formula  symmetry  method  result  experiment
orthorhombic MgZnO2  #33  r2SCAN+rVV10  density-of-states mass of the electrons 0.31 mₑ; density-of-states mass of the holes 5.20 mₑ; electrons' least distance to the next band, among the states near their edge 3.90 eV; electron mass in the lightest direction 0.31 mₑ; electron mass in the heaviest direction 0.32 mₑ; distance from the electrons' edge to the other spin's 0.00 eV  -
LiBiTiO4  P21/c  r2SCAN+rVV10  density-of-states mass of the electrons 2.54 mₑ; density-of-states mass of the holes 3.77 mₑ; electrons' least distance to the next band, among the states near their edge 0.00 eV; electron mass in the lightest direction 0.68 mₑ; distance from the electrons' edge to the other spin's 0.00 eV; electrons' distance to the next band at their edge 0.01 eV  -
InAlTeO6  P312  r2SCAN+rVV10  density-of-states mass of the electrons 0.29 mₑ; density-of-states mass of the holes 21.31 mₑ; electrons' least distance to the next band, among the states near their edge 4.35 eV; electron mass in the lightest direction 0.29 mₑ; electron mass in the heaviest direction 0.31 mₑ; distance from the electrons' edge to the other spin's 0.00 eV  -
orthorhombic beryllium silicon nitride (BeSiN2)  #19  r²SCAN  density-of-states mass of the electrons 0.93 mₑ; density-of-states mass of the holes 4.16 mₑ; electrons' least distance to the next band, among the states near their edge 0.14 eV; electron mass in the lightest direction 0.45 mₑ; electron mass in the heaviest direction 0.81 mₑ; distance from the electrons' edge to the other spin's 0.00 eV  -
Ge2SiO6  C2/m  r2SCAN+rVV10  density-of-states mass of the electrons 0.36 mₑ; density-of-states mass of the holes 4.59 mₑ; electrons' least distance to the next band, among the states near their edge 2.07 eV; electron mass in the lightest direction 0.31 mₑ; electron mass in the heaviest direction 0.44 mₑ; distance from the electrons' edge to the other spin's 0.00 eV  -
tetragonal NaAlSiSe4  #82  r²SCAN  density-of-states mass of the electrons 0.80 mₑ; density-of-states mass of the holes 3.98 mₑ; electrons' least distance to the next band, among the states near their edge 0.83 eV; electron mass in the lightest direction 0.54 mₑ; electron mass in the heaviest direction 0.99 mₑ; distance from the electrons' edge to the other spin's 0.00 eV  -
monoclinic bismuth arsenate (BiAsO4)  #11  a calculation of effective masses (r2SCAN on HSE06's structure, without spin-orbit coupling)  density-of-states mass of the electrons 3.38 mₑ; density-of-states mass of the holes 2.14 mₑ; mean hole mass 1.08 mₑ; electrons' least distance to the next band, among the states near their edge 0.00 eV; electron mass in the lightest direction 0.66 mₑ; electron mass in the heaviest direction 1.45 mₑ  -
moissanite-6H (silicon carbide)  -  a calculation of effective masses (r2SCAN on HSE06's structure, without spin-orbit coupling)  density-of-states mass of the electrons 1.87 mₑ; density-of-states mass of the holes 2.40 mₑ; mean hole mass 1.20 mₑ; electrons' least distance to the next band, among the states near their edge 0.00 eV; electron mass in the lightest direction 0.36 mₑ; electron mass in the heaviest direction 2.03 mₑ  hole mass 1 m_e (6H, p-type, Hall measurements), electron mass 0.61 m_e (6H)
triclinic W18O53(O2)  #2  r2SCAN, at 300 K  density-of-states mass of the electrons 1.46 mₑ; density-of-states mass of the holes 6.55 mₑ  -
hexagonal La3CuSiSe7  #173  r2SCAN+rVV10, without spin-orbit coupling, at 300 K  density-of-states mass of the electrons 1.26 mₑ; density-of-states mass of the holes 2.40 mₑ  -
magnetoplumbite-type strontium hexagallate  -  a calculation of effective masses (r2SCAN on HSE06's structure, without spin-orbit coupling)  density-of-states mass of the electrons 0.28 mₑ; density-of-states mass of the holes 3.20 mₑ; mean hole mass 2.96 mₑ; electrons' least distance to the next band, among the states near their edge 0.30 eV; electron mass in the lightest direction 0.28 mₑ; electron mass in the heaviest direction 0.30 mₑ  -
CsRb2K(TeO3)2  P-3  r2SCAN+rVV10  density-of-states mass of the electrons 2.14 mₑ; density-of-states mass of the holes 1.60 mₑ; electrons' least distance to the next band, among the states near their edge 0.50 eV; electron mass in the lightest direction 1.24 mₑ; electron mass in the heaviest direction 1.97 mₑ; distance from the electrons' edge to the other spin's 0.00 eV  -
rhombohedral YAuO2  #166  r²SCAN  density-of-states mass of the electrons 1.13 mₑ; density-of-states mass of the holes 5.67 mₑ; electrons' least distance to the next band, among the states near their edge 1.76 eV; electron mass in the lightest direction 0.35 mₑ; electron mass in the heaviest direction 0.87 mₑ; distance from the electrons' edge to the other spin's 0.00 eV  -
monoclinic Li2GaBS4  #7  a calculation of effective masses (r2SCAN on HSE06's structure, without spin-orbit coupling)  density-of-states mass of the electrons 2.23 mₑ; density-of-states mass of the holes 1.09 mₑ; mean hole mass 0.89 mₑ; electrons' least distance to the next band, among the states near their edge 0.07 eV; electron mass in the lightest direction 0.70 mₑ; electron mass in the heaviest direction 1.59 mₑ  -
trigonal DyLuCu2O4  #164  r²SCAN  density-of-states mass of the electrons 0.74 mₑ; density-of-states mass of the holes 14.56 mₑ; mean hole mass in r2SCAN 3.57 mₑ; electrons' least distance to the next band, among the states near their edge 1.03 eV; electron mass in the lightest direction 0.51 mₑ; electron mass in the heaviest direction 0.92 mₑ  -
hexagonal Ac3AgSiSe7  #173  r2SCAN+rVV10, without spin-orbit coupling, at 300 K  density-of-states mass of the electrons 1.36 mₑ; density-of-states mass of the holes 2.53 mₑ  -